DFT results

monoclinic IrBr₃Cl [Cc]; DFT-HSE06; largest unsigned sphere-projected magnetic moment among iridium sites: 0.46 μB; largest unsigned sphere-projected magnetic moment among bromine sites: 0.15 μB; largest unsigned sphere-projected magnetic moment among chlorine sites: 0.10 μB
monoclinic silver ruthenium fluoride (Ag₃RuF₆) [P2₁/c]; DFT-r2SCAN; volume per atom: 14 Å3/atom
AcOsSiH [P4/nmm]; DFT-r2SCAN; formation energy per atom: -0.7 eV per atom
tetragonal Ag₂InAsTe₄ [I4̄]; r2SCAN with spin–orbit coupling; SOC-induced valence-band spin splitting: 150 meV; spin-orbit-induced spin splitting in the conduction band: 9 meV; linear spin-splitting coefficient of the conduction band: 0.33 eV Å